Calculated properties

| Compound | Case | Functional | Remark | Result |
|---|---|---|---|---|
| 4H-CSi | Si-site Sc neighboring C-site O, on a hexagonal C lattice site and a quasi-cubic Si lattice site, total spin moment 0 μB in the +1 charge state and 1 μB in the 0 charge state | r²SCAN | - | offset ΔQ of the potential energy curve minima for charge states +1 and 0 2.70 amu^½ Å; maximum displacement of any atom between the q = +1 and q = 0 geometries 0.49 Å |
| interstitial O near the HfO2/Si(001) interface | 0.6 Å deep on the Si side of interface 2, lower Si(001)/HfO2, 2 Si bonds at q = +2, 2 Si bonds at q = 0 | HSE06 | one site in one model; one charge is only metastable; this method missed its lab check; includes rebonding | total mass-weighted displacement, +1/0 16.0 amu^½ Å |
| monoclinic Ga2O3 | Ga-site Na, on Ga bonded to 6 O at 2.00 Å on average, magnetization 0 μB per cell at charge 0 and 1 μB per cell at charge -1 | HISS | - | offset ΔQ of the potential energy curve minima for charge states 0 and -1 5.86 amu^½ Å; maximum displacement of any atom between the q = 0 and q = -1 geometries 0.81 Å |
| m-O2Zr | Zr-site Y, μ_tot(q = +1) = 2 μB, μ_tot(q = 0) = 1 μB, q = 0 in a metastable atomic configuration | HISS | the same atoms are lower as another defect | offset ΔQ of the potential energy curve minima for charge states +1 and 0 4.79 amu^½ Å; maximum displacement of any atom between the q = +1 and q = 0 geometries 0.35 Å |